Computed values

formula; symmetry; case; functional; quasi-particle gap from single-shot GW [eV]
LiZn6IO4F12; Pmmm; -; G₀W₀@r²SCAN; 3.69
Ba2SrBeO4; P21/c; -; G₀W₀@r²SCAN; 4.88
CaPb2MgTe2O12; P-3; -; G₀W₀@r²SCAN; 3.59
Rb4Ca3WO8; P63/mmc; -; G₀W₀@r²SCAN; 4.54
PbSb2(PO4)2(P2O7)2; R-3; -; G₀W₀@r²SCAN; 3.47
PbTiSnO6; Pca21; -; G₀W₀@r²SCAN; 2.52
Pb2MgCdTe2O12; P-3; -; G₀W₀@r²SCAN; 2.93
BaSrBe4N4; P4/mbm; -; G₀W₀@r²SCAN; 3.06
Ba2SrTeO6; R-3; -; G₀W₀@r²SCAN; 6.20
KNaAl2Te2S2; C2/c; against: water; G₀W₀@r²SCAN; 3.86
Cs3Li2SiAs3; C2/m; -; G₀W₀@r²SCAN; 2.30
Sc3AlO6; R-3; -; G₀W₀@r²SCAN; 7.26
Sr2AlHF6; Pnma; -; G₀W₀@r²SCAN; 8.49
Cs4AuI3; P4/mmm; against: Si; G₀W₀@r²SCAN; 4.79
Sr2(CN2)F2; Cmce; -; G₀W₀@r²SCAN; 6.41
LiCdZn7GaSe2S8; P21; -; G₀W₀@r²SCAN; 2.77